DFT results

tetragonal YOF (P4/nmm) by TASK → calculated excess of the least direct gap over the band gap in TASK 0.17 eV
Cs2HfCl6 (Fm-3m) by TASK → calculated excess of the least direct gap over the band gap in TASK 0.00 eV
inverse perovskite LiSrF3 by TASK → calculated excess of the least direct gap over the band gap in TASK 0.00 eV
Na2TiCl6 (P-31m) by TASK → calculated excess of the least direct gap over the band gap in TASK 0.00 eV